Within HSE06@PBE, a (100) slab of Al3PSb2 in Imm2 (6.3 Å film) is found to have an electron affinity of 4.87 eV.